{"compound": "Pd2Ge", "space_group": "P6_3/mmc, No. 194", "method": "r²SCAN", "remark": "doubtful", "lattice parameter c [Å]": 5.650}